Simulation summary

Compound; Symmetry; System; Method; Result
TlGaTe2; I4/mcm, No. 140; -; phonons at Γ and the response to a field (r2SCAN); "ε_static as supplied to AMSET 34.8; effective polar optical phonon energy 8 meV"
In4Sb2S9; P-3c1, No. 165; -; r2SCAN meta-GGA; "κL along a at 300 K (BTE, r2SCAN) 1.06 W m⁻¹ K⁻¹; κ_lat,b (300 K, BTE, r2SCAN) 1.06 W m⁻¹ K⁻¹; κL along c at 300 K (r2SCAN-BTE) 1.36 W m⁻¹ K⁻¹; phonon MFP at 50% of cumulative κL at 300 K from the Boltzmann transport equation with r2SCAN 13.3 nm; direction-averaged phonon thermal conductivity of the isotopically pure crystal at 300 K from the Boltzmann transport equation with r2SCAN 1.16 W m⁻¹ K⁻¹; relative weight of four-phonon processes in the scattering of heat-conducting phonons at 300 K (r2SCAN Boltzmann transport) 11.3 %"
Ba2CdAsP; Cmc21; -; HSEsol; heat of formation -1.07 eV atom⁻¹
NaRu2V3O12; P-1, No. 2; -; r2SCAN+U; "largest atomic magnetic moment 1.02 μ_B; magnetization 0.00 T; energy of the lowest non-ferromagnetic order relative to the ferromagnetic state -14 meV per magnetic atom"
CaPb2O2Cl2; C2/m; element: Cl, hole: whole; r2SCAN, with a whole hole; "first inflection point of the Cl K-edge with a full core hole 2823.3 eV; Cl K-edge first-peak energy with a full core hole 2826.7 eV; cross-section σ at the first chlorine K-edge NEXAFS peak with a full 1s hole 0.100 Mb; energy of the strongest Cl K-edge peak (full core hole) 2826.7 eV"
orthorhombic Ag2CrO4; -; -; BSE on r2SCAN; "O K-edge XLD 1.876 Mb; BSE core-exciton binding energy of the first O K-edge peak 1.5 eV"
Mg6Se5S; C2/m; -; Boltzmann equation in r2SCAN+rVV10; average phonon linewidth-to-frequency ratio at 300 K from the Boltzmann transport equation with r2SCAN 2.82 %
Zn2PBr; I-42d, No. 122; -; r2SCAN's bands fitted to HSE06's (with spin-orbit coupling); band-gap energy of the bands employed, from HSE06 with spin-orbit coupling (SOC) 2.72 eV